Calculated properties

Calculations on an O atom (bonded to 1 Ga and 3 Zn; 3.02 Å from the defect) at an O vacancy holding one H (charge -1; as H on metal; the missing O was bonded to 1 Ga and 2 Zn; nearest metals Ga at 1.7 Å, Zn at 1.9 Å, Zn at 2.1 Å, Ga at 3.2 Å and Ga at 3.6 Å) in amorphous InGaZnO4 with DFT (r2SCAN) (remark: such values missed their lab check; a learned potential made the glass; it may ionize in a larger cell; metals trap two of the electrons, and in HSE06 such forms are almost never as stable as charge +1; the sign means little, as η is near 1) yield an electric quadrupole coupling constant C_Q of the O-17 nucleus of -3.06 MHz and an electric-field-gradient (EFG) asymmetry η of 0.91.